Calculated properties

According to DFT (LDA), Hg7Sn (Fm-3m) has a N(E) within ~0.2 eV of E_F of 0.323 states/eV per atom.